r2SCAN+rVV10 run on a free-standing (011) film of 8 cation layers cut from monoclinic (P21/c) ZrO2, with 2 H2O taken up on each face per 38 Å² cell (remark: not checked against measurements) finished: (d_1,2 − d_bulk)/d_bulk for cation planes numbered from the surface (mean over both sides of the slab) = 0.9 %, (d_2,3 − d_bulk)/d_bulk for cation planes numbered from the surface (mean over both sides of the slab) = -0.9 %, (d_3,4 − d_bulk)/d_bulk for cation planes numbered from the surface (mean over both sides of the slab) = 1.6 %, (d_4,5 − d_bulk)/d_bulk for cation planes numbered from the surface (mean over both sides of the slab) = -0.2 %
r2SCAN+rVV10 run on Al- and Ta-codoped o-ZrO2 (Pca2₁), Al at 6.25% and Ta at 6.25% of the cation sublattice, stress-free, one quasi-random Zr28Al2Ta2O64 cell, uniform polarization reversal with the polar and spacer layers swapping roles (remark: the band's highest image may be no saddle; another path to the same state is lower) finished: saddle-point volume per cation site = 35.97 Å3, theoretical E_gap (at the transition state) = 4.55 eV
r2SCAN+rVV10//rev-vdW-DF2 run on the reaction MoOBr4* → MoOBr3* + Br* on Mo(321) (remark: this method puts whole depositions too far uphill) finished: reaction energy with each species adsorbed separately = -2.63 eV
r2SCAN+rVV10 run on NH-terminated TiN(111) (a full NH monolayer on the sites of the next N layer), reaction N-H* + MoO2Cl2 → N-MoOCl2(OH)*, 0.93 nm² cell finished: dTS(H–O) of the bond formed in the reaction = 1.01 Å, dTS(Mo–N) of the bond formed in the reaction = 3.24 Å, dTS(N–H) of the bond cleaved in the reaction = 1.69 Å, TS imaginary frequency (lower bound) = 45 cm⁻¹, zero-point energy difference between the transition state and the separated reactants = -0.03 eV
r2SCAN-D4//ωB97X-D3(BJ) run on gas-phase dissociative ionization e⁻ + SnHEt3 → SnEt3⁺ + H + 2 e⁻ (remark: not checked against measurements) finished: reaction threshold energy from thermochemistry at 0 K = 9.25 eV
r2SCAN + SOC run on La4RuCd [F-43m], r2SCAN structure finished: ρ₀ × λ, isotropic constant electron mean free path = 41.4 ×10⁻¹⁶ Ω m²
ωB97X-D3(BJ) run on gaseous AlMe(NHtBu), name: (tert-butylamido)(methyl)aluminium finished: zero-point vibrational energy (ZPVE) = 4.741 eV
PBE0-D3(BJ)/SMD//B3LYP-D4 run on neutral aqueous hydrolysis of Ge(SiH3)2F–SiH3 (a cluster mimicking SiGe) at the Ge–Si bond, 3 further explicit waters, in pure water, associative path (remark: this method missed its lab check) finished: G_rel of the reactant complex (RC) at 25 °C, with the infinitely separated reactants set to zero = 16.1 kJ mol⁻¹, ΔG(separated reactants → TS2) for Ge–Si bond cleavage with 2 transfers of H at 25 °C = 160.3 kJ mol⁻¹, Gibbs free energy of the product complex relative to the separated reactants at 25 °C = 14.7 kJ mol⁻¹
r2SCAN+rVV10 run on bare a-Al2O3 slab, ligand transfer O* + NbF5 → O-NbF4* + F*, which hands F to a top Al atom (originally bonded to 3 O), 1.11 nm² cell (remark: one patch of a glass that a learned potential made) finished: q_Bader(O, reacting atom) at the TS = -1.39 e, q_Bader(Al, reacting atom) at the TS = 2.59 e, q_Bader(Nb, reacting atom) at the TS = 3.03 e, q_Bader(F, reacting atom) at the TS = -0.89 e
RPBE on r2SCAN geometries run on tantalum nitride (TaN) [P-6m2], dissolved Al, rich limits set by the pure elements or spontaneous vacancies, ignoring other compounds (remark: the same calculation in r2SCAN missed its lab check; may not be converged with the cell's size; this route is in doubt) finished: activation energy for N-vacancy-mediated diffusion at equilibrium under Ta-rich conditions, referenced to the most stable site = 9.61 eV, activation energy for N-vacancy-mediated diffusion at equilibrium under N-rich conditions, referenced to the most stable site = 15.28 eV
ωB97M-V//ωB97X-D3(BJ) run on formation of the C2H4⁺/NbF5⁻ ion pair in electron collisions with free NbF5(C2H4) molecules (remark: not checked against measurements) finished: reaction threshold energy from thermochemistry at 0 K = 8.65 eV
ωB97X-D3(BJ) run on gas-phase silylation Al(CH3CH(CH3)O)(CH3)2 + SiH4 → Al(CH3CH(CH3)O)(SiH3)(CH3) + CH4 finished: entropy of activation at 298 K with respect to the free reactants (singlet channel, 1 bar standard state) = -151.4 J/(mol K), change in zero-point energy on going from the free reactants to the singlet transition state = 1.3 kJ mol⁻¹
HSE06-D3//r2SCAN+rVV10 run on EtSH adsorbed on diamond(100)-(2×1), with one H on each dimer atom, coverage 0.99 per nm², intact (remark: not checked against measurements) finished: adsorption energy (negative if bound) = -0.34 eV
rev-vdW-DF2//r2SCAN+rVV10 run on a-HfO2 with an OH site density of 6.7 sites/nm², reaction O-[C6H11]* + MoCl5 → O-MoCl4* + [C6H11]Cl at a full inhibitor layer of 3-hexyne (bound by hexyne + H* → C6H11*; 2.5 per nm²), 1.19 nm² cell (remark: not checked against measurements; an unconfirmed saddle; one patch of a glass that a learned potential made) finished: transition-state energy referenced to the reactants at infinite separation = 0.65 eV
HSE06 hybrid DFT run on molecular O2 at an interstitial site in a-InGaZnO4 generated with a cooling rate of 3 K/ps, at a site beside a void where it rests at charge 0 as a triplet O2 molecule, with O bonded to no metal, and O bonded to no metal, Fermi level at the conduction band minimum, against O2 gas (remark: a learned potential made the glass; not checked against measurements, and a related check on crystals missed; without dispersion; one site in one model) finished: defect formation energy, q = 0 = 1.22 eV, defect formation energy, q = -1 = 0.82 eV, defect formation energy, q = -2 = 0.08 eV
r2SCAN on r2SCAN+rVV10 geometries run on Mg in place of Ti at the 180° domain wall on (100) in tetragonal PbTiO3, with a and b clamped to SrTiO3, charge -2, defect at (0.5, 0.5, 0.5) of the non-polar parent's cell, one defect per 65 Å² of wall (remark: not checked against measurements; uncorrected for its images' field, which can attract the wall) finished: E_bind (defect–wall, positive when attractive) = 0.191 eV, absolute value of the defect energy difference between the two domains = 0.000 eV
optB88-vdW//r2SCAN+rVV10 run on amorphous MoO3 slab with a surface OH density of 4.1 per nm², modeling the native oxide on molybdenum, inhibitor layer of trimethoxy(propyl)silane (bound by Si(nPr)(OMe)3 → SiC5H13O2* + CH3O*), 1.46 nm² cell (remark: r2SCAN+rVV10 missed its lab check on layers' densities and losses; not fully relaxed; one patch of a glass that a learned potential made; the reference surface relaxed to a lower form) finished: number of molecules per unit area at saturation (until sites run out or further molecules gain over 0.5 eV less than the first) = 1.4 molecules per nm²
PW6B95-D3(BJ)//ωB97X-D3(BJ) run on ligand-exchange pathway from TaI5 + Al(C2H5)3 to Ta(C2H5)I4 + Al(C2H5)2I in the gas phase (remark: not checked against measurements) finished: ΔrH(298 K) = -45.1 kJ mol⁻¹
HSE06 hybrid DFT run on polar orthorhombic (Pca21) HfO2 with 12.5% Ce on the cation sites, the dopants filling adjacent cation planes in turn, normal to the b axis, stress-free, Hf28Ce4O64 cell (remark: not checked against measurements) finished: theoretical E_gap (counting any defect levels) = 4.04 eV
r2SCAN meta-GGA run on amorphous In-Ga-Zn oxide (In:Ga:Zn = 1:3:2), O atom (bonded to 3 Ga; 2.90 Å from the defect) at interstitial H (charge -1; as H on metal; nearest metals Zn at 1.7 Å, Zn at 1.7 Å, Ga at 2.8 Å, Ga at 3.0 Å and Ga at 3.4 Å) (remark: not checked against measurements; a learned potential made the glass; usually not the lowest form at this charge; without the cell's charged background, about 0.2 eV higher per unit of positive charge; with the core hole its sign may differ) finished: initial-state ΔBE(O 1s) vs. the O mean in the defect-free film = 0.08 eV, initial-state chemical shift of the O 1s XPS binding energy from the same atom's defect-free value = -0.15 eV
transition-state theory with Eckart tunneling on PBE0-D3(BJ)//ωB97X-D3(BJ) (ωB97X-V for some structures) run on the gas-phase oxidative addition MoCp(CO)(NO) + SiH2Cl2 → Mo(SiH2Cl)CpCl(CO)(NO) (remark: the same calculation in ωB97M-V missed its lab check on rates; overstated, as the saddle lies below the reactants; may be far slower at low pressure) finished: log₁₀[k∞(100 °C)/(cm³ molec⁻¹ s⁻¹)] = -9.6, log₁₀[k∞(200 °C)/(cm³ molec⁻¹ s⁻¹)] = -9.6, log₁₀[k∞(300 °C)/(cm³ molec⁻¹ s⁻¹)] = -10.1, log₁₀[k∞(400 °C)/(cm³ molec⁻¹ s⁻¹)] = -10.8
LAK on r2SCAN geometries run on amorphous In-Ga-Zn oxide (In:Ga:Zn = 3:1:1), In atom (bonded to 5 O; 3.63 Å from the defect) at an O vacancy (charge +2; the missing O was bonded to 3 In; nearest metals In at 2.2 Å, In at 2.2 Å, In at 2.7 Å, In at 3.4 Å and In at 3.6 Å) (remark: such values missed their lab check, which had only other elements; a learned potential made the glass; includes a lasting rearrangement of the glass) finished: indium-115 quadrupolar coupling C_Q = 289 MHz
r2SCAN+rVV10 run on adsorbed HfI4 on a bare β-Mo2N (001) surface, coverage 0.69 per nm², intact (remark: the surface is metastable, as it has a lower form) finished: Bader charge on the adsorbate (net, positive for electron loss) = -0.58 e, change in work function on adsorption (ΔΦ) = 0.22 eV
r2SCAN meta-GGA run on amorphous In-Ga-Zn oxide (In:Ga:Zn = 4:2:3), In atom (bonded to 4 O and 1 H; to 5 O without the defect; 2.32 Å from the defect) at interstitial H (charge -1; as H on metal; nearest metals In at 2.0 Å, In at 2.0 Å, In at 2.3 Å, Zn at 3.0 Å and Zn at 3.0 Å) (remark: such values missed their lab check, which had only other elements; a learned potential made the glass; usually not the lowest form at this charge; includes a lasting rearrangement of the glass) finished: indium-115 quadrupolar coupling C_Q = 221 MHz, asymmetry parameter η of the electric field gradient tensor = 0.64